| Compound | Symmetry | Theory | Modulus of elasticity in shear [GPa] | Young's modulus E [GPa] |
|---|---|---|---|---|
| Ba3La2Ge2Se4 | R-3m | r2SCAN+rVV10 | 25 | 64 |
| Tl4Ni3PdO14 | R-3m | r2SCAN+U | 96 | 249 |
| ErInO3 | R3c | r2SCAN | 65 | 171 |
| V5ReN3 | Cm | r2SCAN | 143 | 370 |
| LaAg4Zn4In4 | I4/mcm | r2SCAN | 30 | 80 |
| Y3Ta3NiOsIr4Sb6 | Pmm2 | r2SCAN | 69 | 179 |
| KCaWReO8 | P2/c | r2SCAN | 23 | 60 |
| BaCu2SnTe4 | Ama2 | r2SCAN+rVV10 | 19 | 47 |
| BeAl4S7 | C2 | r2SCAN | 33 | 82 |
| Hf5N4 | P-3m1 | r2SCAN | 151 | 376 |
| ScMn4Co8Ga3 | Pm-3m | r2SCAN | 84 | 209 |
| Pt2ZrO4 | I41/a | r2SCAN | 63 | 174 |
| Y4Cr2TaSbO14 | C2/m | r2SCAN+U | 111 | 281 |
| Ni4CoO8 | R-3m | r2SCAN+U | 72 | 181 |
| YWMoO6 | P312 | r2SCAN | 51 | 138 |
| Cs2Sn2S3 | I213 | r2SCAN | 2 | 6 |
| Mg3Sb2Se6 | C2/m | r2SCAN | 27 | 66 |
| ilmenite-type CuVO3 | R-3 | r2SCAN+U | 31 | 86 |
| Cs2W6Br3Cl11 | R3 | r2SCAN | 3 | 8 |
| Al5RhTe3O18 | Cmm2 | r2SCAN | 135 | 338 |
| LiMgMn2GeAs | P4mm | r2SCAN | 38 | 93 |
| NbV3O6 | R3 | r2SCAN+U | 88 | 229 |
| LiAlSe2 | I-42d | r2SCAN+rVV10 | 20 | 51 |
| orthorhombic perovskite CuSeO3 | - | r2SCAN+U | 40 | 99 |